Calculated properties

aqueous reaction of two HF cleaving the Si-C bond of the SiC-or-SiCO cluster model Si(OH)F2-CH2SiH3, 3 further explicit waters, etchant at 1 mol/L, its parts already together, associative path by DLPNO-CCSD(T)/CBS//B3LYP-D4 plus ωB97M-V/SMD solvation (remark: this method missed its lab check) -> Gibbs free energy of association of the separated reactants into the reactant complex at 25 °C 36.5 kJ mol⁻¹, Gibbs free energy of the first transition state (Si-F bond formation and 4 H transfers) relative to the separated reactants at 25 °C 54.4 kJ mol⁻¹, Gibbs free energy of the first intermediate (adduct) relative to the separated reactants at 25 °C 23.7 kJ mol⁻¹, G_rel of the second TS (H transfer and Si–F bond formation, 25 °C, zero at the isolated reactants) 58.3 kJ mol⁻¹, ΔG(separated reactants → adduct Int2) at 25 °C 41.5 kJ mol⁻¹, Gibbs energy of the third transition state relative to the separated reactants (Si-C breaks and 3 H transfers, 25 °C) 143.4 kJ/mol
Si cluster model Si(OH)3-SiH2F undergoing Si-Si oxidation by aqueous peroxyacetic acid, 3 further explicit waters, etchant at 1 mol/L, multistep oxidation by LC-ωPBE-D3(BJ)/SMD//B3LYP-D4 (remark: this method missed its lab check) -> Gibbs free energy of association of the separated reactants into the reactant complex at 25 °C 17.9 kJ mol⁻¹, G_rel (intermediate, scissile bond intact, 25 °C, zero at separated reactants) 30.7 kJ mol⁻¹, free energy of the second transition state (formation of the Si-O bond with cleavage of the Si-Si and O-O bonds) with respect to the isolated reactants at 25 °C 71.9 kJ mol⁻¹, product-complex free energy at 25 °C, referenced to the free reactants -555.5 kJ mol⁻¹
the aqueous cleavage of the Al-N bond of AlCl2(H2O)-NHAl(OH)2(H2O) (a cluster model of AlN) by F⁻, 3 further explicit waters, etchant at 1 mol/L, a path on which the metal first binds the new group by ωB97M-V/C-PCM//B3LYP-D4 (remark: this method missed its lab check; includes the metal's uptake of water; the metal may hold too few waters; forms with a further bridge, which can be much lower, were left out) -> Gibbs free energy of association of the separated reactants into the reactant complex at 25 °C -53.3 kJ mol⁻¹, Gibbs free energy of the first transition state (Al-F bond formation and 2 H transfers) relative to the separated reactants at 25 °C -3.9 kJ mol⁻¹, ΔG(separated reactants → intermediate) at 25 °C, with the bond still intact and a new ligand other than water on the metal -74.3 kJ mol⁻¹, Gibbs free energy of TS2 (Al–N bond cleavage) relative to the separated reactants at 25 °C -22.0 kJ mol⁻¹, product-complex free energy at 25 °C, referenced to the free reactants -83.0 kJ mol⁻¹
aqueous-phase reaction of H2O with GeH2(GeH3)-GeH3 (Ge cluster model) that breaks the Ge-Ge bond, no further explicit waters, etchant at 1 mol/L, direct path with no adduct by PBE0-D3(BJ)/SMD//B3LYP-D4 (remark: this method missed its lab check) -> Gibbs free energy of association of the separated reactants into the reactant complex at 25 °C 10.0 kJ mol⁻¹, ΔG(TS) relative to separated reactants (Ge–O formation, Ge–Ge scission, H transfer, 25 °C) 195.7 kJ mol⁻¹, product-complex free energy at 25 °C, referenced to the free reactants 41.7 kJ mol⁻¹